Calculated properties

r2SCAN predicts that ScTiCoRu in P4mm, #99 has a field gradient Vzz (Sc) of -0.02 ×10²¹ V/m², a field gradient Vzz (Ti) of 1.12 ×10²¹ V/m², a field gradient's asymmetry (Ti) of 0.00, a quadrupole coupling size (Ti) of 6.70 MHz, a highest NQR line (Ti) of 1.44 MHz and a field gradient Vzz (Co) of -1.65 ×10²¹ V/m².